Calculated properties

Crystal & Symmetry & Method & Result \\
\hline
CsAg2Cl3 & Immm & SevenNet-l3i5 (machine-learned potential) & bulk modulus B 24 GPa \\
Ca3In6BiSb2 & C2/m & r²SCAN & Bi–neighbour distance averaged over the 12 closest atoms 3.402 angstrom; Sb–neighbour distance averaged over the 12 closest atoms 3.385 angstrom \\
Ta2InC & P63/mmc & r²SCAN & V/N 16 Å^3/atom \\
Na2HgS2 & I4/mmm & PET-OMAD-S (machine-learned potential) & second-order elastic constant C11 38.81 GPa; second-order elastic constant C12 15.95 GPa; second-order elastic constant C13 6.83 GPa; second-order elastic constant C33 71.45 GPa; second-order elastic constant C44 -0.92 GPa \\